Calculated properties

* Nb12PtSn3 [Pmmm], neutral Nb vacancy (site 1 of 5), 32-atom cell, from the pure elements: HSE06 (remark: doubtful: it includes the strain energy of another functional's geometry) energy of formation 2.6 eV
* HfZr2TiN4 [C2/m, no. 12], neutral vacant N site (next to 1 Hf, 2 Ti and 3 Zr), 32-atom host supercell, chemical potentials taken from the elemental phases: optPBE-vdW (remark: doubtful: it includes the strain energy of another functional's geometry) energy of formation 3.3 eV
* Ca2MgGa3Al4 [P-4m2, no. 115], neutral antisite Mg on the Ca sublattice, 30-atom host supercell, chemical potentials taken from the elemental phases: PET-OMat-S (machine-learned potential) energy of formation 1.7 eV
* Y8C3NS4 [R-3m, no. 166], neutral vacant S site (site 1 of 2), 32-atom host supercell, chemical potentials taken from the elemental phases: HSE06 (remark: doubtful: it includes the strain energy of another functional's geometry) energy of formation 4.9 eV
* ZrNb2P [Cmcm, no. 63], neutral antisite P on the Nb sublattice, 24-atom host supercell, chemical potentials taken from the elemental phases: r²SCAN+SOC (remark: doubtful: it includes the strain energy of another functional's geometry) energy of formation 0.7 eV
* ScZrTi2P2 [I4mm], neutral Ti vacancy, 30-atom cell, from the pure elements: r2SCAN energy of formation 1.3 eV
* Zr2N2Te [P-3m1, no. 164], neutral antisite Te on the Zr sublattice, 30-atom host supercell, chemical potentials taken from the elemental phases: LDA (remark: doubtful: it includes the strain energy of another functional's geometry) energy of formation 6.7 eV
* MgY2AlN [P4/mmm, no. 123], neutral antisite Y on the Al sublattice, 30-atom host supercell, chemical potentials taken from the elemental phases: MACE-MPA-0 (machine-learned potential) energy of formation 2.7 eV
* TiTaRuCo5 [Pmm2], neutral Co vacancy (site 5 of 5), 32-atom cell, from the pure elements: MACE-MPA-0 (machine-learned potential) energy of formation 1.9 eV
* Ti5GaSi2 [I4/mcm, no. 140], neutral antisite Ga on the Ti sublattice (11-fold site), 32-atom host supercell, chemical potentials taken from the elemental phases: r2SCAN energy of formation 1.2 eV
* Sc6Si2Te3Se [P-1, no. 2], neutral antisite Sc on the Si sublattice, 36-atom host supercell, chemical potentials taken from the elemental phases: PBEsol (remark: doubtful: the cell, or its vacuum, may be too small for this result) energy of formation 3.4 eV
* Ga8P3As5 [Cm, no. 8], neutral vacant P site (site 1 of 3), 32-atom host supercell, chemical potentials taken from the elemental phases: PBEsol+D3(BJ) (remark: doubtful: it includes the strain energy of another functional's geometry) energy of formation 3.1 eV
* SrBi2SnO6 [R3, no. 146], neutral O self-interstitial, 30-atom host supercell, chemical potentials taken from the elemental phases: MACE-MPA-0+D3(BJ) (machine-learned potential) energy of formation 0.5 eV
* K2Ag2TiSe4 [C222], neutral Se-on-Ag antisite (site 2 of 2), 36-atom cell, from the pure elements: HSE06 (remark: doubtful: it includes the strain energy of another functional's geometry) energy of formation 2.3 eV
* BaCuAsS4 [I-4, no. 82], neutral S self-interstitial, 28-atom host supercell, chemical potentials taken from the elemental phases: SevenNet-0+D3(BJ) (machine-learned potential) energy of formation -0.6 eV
* Nb2Rh3Zn [P4/mmm, no. 123], neutral vacant Nb site, 24-atom host supercell, chemical potentials taken from the elemental phases: r2SCAN energy of formation 2.0 eV
* Ga2NP [Cm], neutral Ga-on-P antisite (site 2 of 2), 32-atom cell, from the pure elements: WC (remark: doubtful: it includes the strain energy of another functional's geometry) energy of formation 2.0 eV
* In2Ga5P4As3 [Cm, no. 8], neutral vacant P site (site 3 of 4), 28-atom host supercell, chemical potentials taken from the elemental phases: LDA (remark: doubtful: it includes the strain energy of another functional's geometry) energy of formation 3.6 eV
* YbHg [Pm-3m, no. 221], neutral vacant Yb site, 32-atom supercell, Yb-rich conditions: PET-OMat-S (machine-learned potential) energy of formation 1.3 eV
* Sc12GaAl3 [P4/mmm], neutral Sc vacancy (site 5 of 5), 32-atom cell, from the pure elements: r2SCAN energy of formation 1.5 eV
* Hf3NbS8 [P-3m1], neutral S interstitial, 36-atom cell, from the pure elements: r²SCAN+rVV10 (remark: doubtful: it includes the strain energy of another functional's geometry) energy of formation 1.7 eV
* AsTe2 [P2_1, no. 4], neutral vacant Te site (site 1 of 4), 36-atom supercell, As-rich conditions: HSE06+D3(BJ) (remark: doubtful: it includes the strain energy of another functional's geometry) energy of formation 1.6 eV
* PbCdOCl2 [P2_1/c, no. 14], neutral antisite Cd on the Pb sublattice, 40-atom host supercell, chemical potentials taken from the elemental phases: SOGGA (remark: doubtful: it includes the strain energy of another functional's geometry) energy of formation 1.2 eV
* ScRhCoIn [F-43m, no. 216], neutral vacant Sc site, 32-atom host supercell, chemical potentials taken from the elemental phases: r²SCAN+rVV10 energy of formation 4.4 eV
* MgNi [P6_3/mmc, no. 194], neutral C at an interstitial site, 36-atom supercell, Ni-rich conditions: HSE06 (remark: doubtful: it includes the strain energy of another functional's geometry) energy of formation 0.9 eV
* Cu3Si2 [R-3m], neutral Si-on-Cu antisite (next to 6 Cu and 6 Si), 35-atom cell, Si-rich: PBEsol energy of formation 1.0 eV
* Cu7P [Fm-3m], neutral Cu vacancy (next to 10 Cu and 2 P), 32-atom cell, P-rich: PET-OMat-S (machine-learned potential) energy of formation 0.6 eV
* Sr4Fe3IrSi4 [P-4m2, no. 115], neutral vacant Si site (next to 4 Fe), 24-atom host supercell, chemical potentials taken from the elemental phases: PET-OMat-S (machine-learned potential) energy of formation 3.3 eV
* V3WMo4 [P4/mmm, no. 123], neutral vacant W site, 32-atom host supercell, chemical potentials taken from the elemental phases: MACE-MPA-0 (machine-learned potential) energy of formation 3.7 eV
* Hf2PtSe3Te3, neutral vacant Hf site (next to 3 Se and 3 Te) in a sheet, 27-atom host supercell, chemical potentials taken from the elemental phases: vdW-DF3-opt2 (remark: doubtful: it includes the strain energy of another functional's geometry) energy of formation 5.1 eV
* Zr2InC [R-3m, no. 166], neutral vacant In site, 52-atom host supercell, chemical potentials taken from the elemental phases: r²SCAN+SOC energy of formation 2.4 eV
* YTi2Pd9 [P4/mmm, no. 123], neutral antisite Y on the Pd sublattice (site 3 of 4), 24-atom host supercell, chemical potentials taken from the elemental phases: r²SCAN+SOC (remark: doubtful: it includes the strain energy of another functional's geometry) energy of formation 2.1 eV